Calculated properties

We ran DFT-PBEsol on In<sub>3</sub>Pd<sub>2</sub>Sc<sub>3</sub> in No. 189 and found that its elastic constant C33 is 119.3 GPa, its elastic constant C44 is 51.67 GPa, its Poisson's ratio (Hill average) is 0.300, its longitudinal speed of sound in a polycrystal is 4.590 km/s, its transverse speed of sound in a polycrystal is 2.453 km/s and its elastic Debye temperature is 301.7 K.
When MoVTaC<sub>2</sub> in No. 160 is calculated with DFT-PBEsol, the elastic constant C33 is 465.0 GPa, the elastic constant C44 is 144.2 GPa, the Poisson's ratio (Hill average) is 0.281, the longitudinal speed of sound in a polycrystal is 6.799 km/s, the transverse speed of sound in a polycrystal is 3.751 km/s and the elastic Debye temperature is 555.6 K.
We ran DFT-PBEsol on BiCdKCl<sub>6</sub> in No. 149 and found that its elastic constant C33 is 12.38 GPa, its elastic constant C44 is 6.02 GPa, its Poisson's ratio (Hill average) is 0.327, its longitudinal speed of sound in a polycrystal is 2.534 km/s, its transverse speed of sound in a polycrystal is 1.286 km/s and its elastic Debye temperature is 136.5 K.
We ran DFT-PBEsol on Zr<sub>2</sub>N<sub>2</sub>O in No. 139 and found that its elastic constant C33 is 272.9 GPa, its elastic constant C44 is 17.67 GPa, its Poisson's ratio (Hill average) is 0.386, its longitudinal speed of sound in a polycrystal is 6.967 km/s, its transverse speed of sound in a polycrystal is 3.007 km/s and its elastic Debye temperature is 389.4 K.
When AlInPd<sub>2</sub> in No. 123 is calculated with DFT-PBEsol, the elastic constant C33 is 188.1 GPa, the elastic constant C44 is 59.91 GPa, the Poisson's ratio (Hill average) is 0.360, the longitudinal speed of sound in a polycrystal is 4.708 km/s, the transverse speed of sound in a polycrystal is 2.204 km/s and the elastic Debye temperature is 295.5 K.
When Ni2AuSn in I4/mmm is calculated with DFT-PBEsol, the elastic constant C33 is 203.4 GPa, the elastic constant C44 is 79.43 GPa and the Poisson's ratio (Hill average) is 0.382.
When TiAuAl2 in P4/mmm is calculated with DFT-PBEsol, the elastic constant C33 is 205.9 GPa, the elastic constant C44 is 81.01 GPa and the Poisson's ratio (Hill average) is 0.274.
We ran DFT-r2SCAN on Zn<sub>2</sub>CuY<sub>3</sub> in No. 123 and found that its elastic constant C33 is 105.3 GPa, its elastic constant C44 is 41.73 GPa, its Poisson's ratio (Hill average) is 0.273, its longitudinal speed of sound in a polycrystal is 4.482 km/s, its transverse speed of sound in a polycrystal is 2.505 km/s and its elastic Debye temperature is 296.3 K.